Computed values

formula  space group  method  atomic volume [Å³/atom]
LiScSn3O8  P63mc  hybrid DFT (HSE06)  12.3
Cs2MnFe3As4  C222  DFT (r2SCAN)  25.0
Li3PtGe2  I41/amd  DFT-PBEsol  13.9
Ge2B2As4O13  Pba2  hybrid DFT (HSE06)  17.7